Simulation summary

| formula | space group | theory | effective mass of electrons [m0] | measured |
|---|---|---|---|---|
| Rb₃Bi₂Br₉ | P2₁/c | r2SCAN+rVV10 | 0.98 | - |
| Fr₂ZnGe | Cmcm | DFT-r2SCAN | 0.16 | - |
| BaB2O4 | Imma | DFT-r2SCAN | 1.40 | - |
| KCl | - | r2SCAN+rVV10 | 0.45 | electron mass = 0.922 m_e (polaron mass, low temperature, cyclotron resonance) |
| Rb3HTe | Pm-3m | r2SCAN+rVV10 | 0.44 | - |
| C₈H₈K₂O₈Zn | C2/c | r2SCAN+rVV10 | 4.70 | - |
| SrMgF₄ | I4₁/a | DFT-r2SCAN | 0.54 | - |
| WHCl6 | P-1 | r2SCAN+U+rVV10 | 3.30 | - |